Simulation summary

Crystal & Space group & System & Theory & Remark & E_f [eV per atom] \\
\hline
monoclinic Pb3S2Te & C2/m, No. 12 & C2/m order & AM05 & doubtful: it includes the strain energy of another functional's geometry & -0.49 \\
tetragonal Ba2Zr2O5 & P4/mmm, No. 123 & - & DFT-HSE06 & doubtful: it includes the strain energy of another functional's geometry & -3.12 \\
trigonal PdV7Ge4 & P-3m1, No. 164 & - & DFT-r2SCAN & doubtful: it includes the strain energy of another functional's geometry & -0.26 \\
CuNi5Sb2 & I4/mmm & - & r²SCAN+rVV10 & doubtful: it includes the strain energy of another functional's geometry & -0.07 \\
hexagonal WVS2Te2 & P-6m2, No. 187 & spins ferromagnetic & DFT-r2SCAN & doubtful: it includes the strain energy of another functional's geometry & -0.51 \\
tetragonal Sr2Li2STeF2 & P4mm, No. 99 & - & DFT (LDA) & - & -2.56 \\
orthorhombic TiTaCo4Pt2 & Pmm2, No. 25 & - & DFT-PBEsol & - & -0.46 \\
monoclinic ScNaV2O7 & C2, No. 5 & - & r²SCAN-L & - & -2.81 \\
triclinic ZrSnPt2Se8 & P1, No. 1 & - & DFT-r2SCAN & doubtful: it includes the strain energy of another functional's geometry & -0.70 \\
rhombohedral Fe2Co5 & R-3m, No. 166 & - & r²SCAN+rVV10 & doubtful: it includes the strain energy of another functional's geometry & 0.01 \\
rhombohedral MnGeTe3 & R-3, No. 148 & spins ferromagnetic & N12 & doubtful: it includes the strain energy of another functional's geometry & -0.06 \\
orthorhombic WCo & Pmma, No. 51 & - & RPA@r²SCAN & doubtful: it includes the strain energy of another functional's geometry & 0.15 \\
triclinic Al2Si4Se11 & P-1, No. 2 & - & DFT (LDA) & doubtful: it includes the strain energy of another functional's geometry & -0.37 \\
LaRhSi2 & Cmcm & - & MACE-MPA-0 (machine-learned potential) & - & -0.96 \\
tetragonal CoPt6In & P4/mmm, No. 123 & - & OFR2 & not the ground state & -0.22 \\
Pt3Cu4 & R3m & - & PET-OMAD-S (machine-learned potential) & - & -0.08 \\